DFT results

Crystal  Space group  Functional  Bulk modulus [GPa]
TiWPtAl3  Amm2  hybrid DFT (HSE06)  174
AgZnAlTe3  Cm  PET-OMat-S+D3(BJ) (machine-learned potential)  48
BeLiVO4  I-4  DFT (PBEsol)  59
NbW4Mo  C2/m  DFT (PBEsol)  291
Zr4N3O  Cmmm  MACE-MPA-0 (machine-learned potential)  235
LiTaOsSi  F-43m  PET-OMat-S+D3(BJ) (machine-learned potential)  213
MgCdZnSe3  Cm  DFT (PBEsol)  54
La2Zn2AsSbO2  P4mm  DFT (PBEsol)  71
Hf2Ta3WC6  P-3m1  SevenNet-l3i5 (machine-learned potential)  305
LaTi2Ir3  P4/mmm  hybrid DFT (HSE06)  185
RuNi3Al4  Im-3m  DFT (PBEsol)  185
CaHf2Pt2  I4/mmm  DFT (PBEsol)  121
TaNbMo2  Pm  DFT (PBEsol)  237
Zn3CdS2Se2  Cm  PET-OMat-S (machine-learned potential)  58
TaRhPt  P6_3/mmc  PET-MAD-S 1.6 (machine-learned potential)  244
Y2GaAl  P4/mmm  PET-OMAD-S (machine-learned potential)  63
MgHgS2  P-4m2  PET-OMat-S (machine-learned potential)  52
CsRb4I2Cl3  Immm  DFT (PBEsol)  13
TlAlCl2F4  C2/m  DFT (PBEsol)  25
Zn5AuCu2  I4/mmm  DFT (PBEsol)  129
YLa  P-6m2  PET-OMat-S (machine-learned potential)  30
Sr2Ca4TeSe2S3  C2  PET-MAD-S 1.6 (machine-learned potential)  50
Ag3InGa2O6  C2/m  PET-OMAD-S (machine-learned potential)  137
NaIrTe2  R3m  PET-MAD-S 1.6 (machine-learned potential)  49